Task: estimate the PBEsol result for a neutral vacant Br site (6-fold site) in ordered Cs₀.₅Li₀.₅Br (space group P4/nmm) (32-atom host supercell).
Answer: M_tot per cell 0.996 μB and largest local magnetic moment (spin contribution) 0.026 μB